Simulation summary

Q: What does GGA-PBE give for neutral Zn_Mg in ordered Mg0.5Zn0.5O (space group R-3m) (28-atom simulation cell)?
A: The calculated widest gap near the Fermi level is 2.320 eV and the calculated gap between filled and empty levels is 2.320 eV.
In the lab, Mg0.5Zn0.5O (alloy) shows a band gap of 4.5 eV (film).

Task: estimate the r²SCAN result for In4HfGeSi2O14 (space group Cm).
Answer: energy of mixing from In2GeSiO7 and In2HfSiO7 in the Cm structure 11.76 meV/atom

Q: What does GGA-PBE give for the (010) surface of W2MoGeSi5 (space group Cm) (slab thickness = 4.6 Å)?
A: The density of states within about 0.2 eV of the Fermi level is 0.592 states/eV per atom.

Task: estimate the LDA result for Ag_Cd in sphalerite-type cadmium telluride (1 out of 16) (remark: doubtful: it includes the strain energy of another functional's geometry).
Answer: substitution energy 1.2 eV

Q: What does GGA-PBEsol give for ordered Hg0.5Zn0.5S (space group P3m1)?
A: The volume is 22 Å³/atom.

Q: What does LDA give for a (001) film of AuGa (about 9 Å thick) (remark: doubtful)?
A: The density of states within about 0.2 eV of the Fermi level is 0.381 states/eV per atom.

Task: estimate the GGA-PBEsol result for the (11-20) surface of Cs2TiCl3Br3 (space group R3m) (slab thickness = 7.4 Å).
Answer: ionization energy 6.5 eV

Q: What does PBE+D3(BJ) give for Te substituting for S (next to 3 Cd and 1 Hg) in HgCdS2 (space group P63mc) (1 in 16) (remark: doubtful: it includes the strain energy of another functional's geometry)?
A: The substitution energy is 0.8 eV.

Q: What does r²SCAN give for the (100) surface of β-copper gallium oxide (slab thickness = 13.3 Å)?
A: The surface energy is 0.9 J/m2.

Task: estimate the r²SCAN result for neutral Vac_Sn (next to 6 Au) in Au5CuSn6 (space group C2/m) (36-atom simulation cell).
Answer: density of states within about 0.4 eV of the Fermi level 0.379 states/eV per atom

Q: What does GGA-PBE give for ScZr3Si4 (space group Imm2)?
A: The lattice constant a is 3.799 Å, the lattice constant b is 7.500 Å, the lattice constant c is 9.963 Å, the density is 5.042 g/cm³, the mean distance to the nearest neighbour is 2.599 Å and the mean distance from Sc to its 7 nearest neighbours is 2.801 Å.

Task: estimate the HSE result for a film, in (110) orientation, of SnPtTe4 (approximately 11 Å thick, {100} in cubic notation) (remark: doubtful: this k-mesh is coarse for a metal).
Answer: ionization energy 5.1 eV